Computed values

Cl6IRb [C2/m, No. 12]
functional: DFT (PBEsol)
calculated largest gap near E_F: 1.810 eV
calculated E_gap (HOMO-LUMO): 1.810 eV

Ba2Zr3O8 (barium zirconium oxide) [C2/m, No. 12], neutral interstitial lithium atom (Li_i), periodic cell with 26 atoms
functional: MS-B86bl
remark: doubtful: the moment doesn't fit the electron count, so bands are partly filled on this k-mesh
calculated largest gap near E_F: 4.031 eV
calculated E_gap (HOMO-LUMO): 0.000 eV

As2In5P2Sb [Cm, No. 8], neutral antimony antisite on the indium site (Sb_In) (next to 3 P and 1 Sb), periodic cell with 30 atoms
functional: DFT (PBEsol)
calculated largest gap near E_F: 0.210 eV
calculated E_gap (HOMO-LUMO): 0.210 eV

AsO6SbSr [P312, No. 149]
functional: DD-r2SCANH
calculated largest gap near E_F: 6.710 eV
calculated E_gap (HOMO-LUMO): 6.710 eV